Q: What does HSE06 give for Hg2CdZnSe4 (I-42m)?
A: The magnetic moment is 0.0 μ_B/atom.

Q: What does r2SCAN give for mazorite (Ba3(PO4)2)?
A: The magnetic moment is 0.0 μ_B/atom.

Task: estimate the r²SCAN+rVV10 result for rhombohedral Zr2CCl (R-3m).
Answer: magnetic moment 0.0 μ_B/atom

Task: estimate the r2SCAN result for monoclinic Mg8Zn3GaSe12 (Cm).
Answer: magnetic moment 0.0 μ_B/atom

Q: What does r²SCAN+rVV10 give for tetragonal BaScSi (P4/nmm)?
A: The magnetic moment is 0.3 μ_B/atom.

Q: What does r²SCAN+D4 give for hexagonal LaSiC6 (P6/mmm)?
A: The magnetic moment is 0.0 μ_B/atom.

Task: estimate the r²SCAN+rVV10 result for tetragonal Cd4OTe3 (I-42m).
Answer: magnetic moment 0.0 μ_B/atom

Q: What does r²SCANh give for Zn2OH(OH) (Pmn21)?
A: The magnetic moment is 0.0 μ_B/atom.

Task: estimate the r2SCAN result for tetragonal TaNi4PdTe2 (I4/mmm).
Answer: magnetic moment 0.0 μ_B/atom

Task: estimate the r²SCAN+rVV10 result for tetragonal ordered Mg0.8Zn0.2O (I4/m).
Answer: magnetic moment 0.0 μ_B/atom

Q: What does r2SCAN give for Mg3Pt5B (P-62m)?
A: The magnetic moment is 0.0 μ_B/atom.

Task: estimate the r2SCAN result for orthorhombic MgRh3Ge2 (Pnma).
Answer: magnetic moment 0.0 μ_B/atom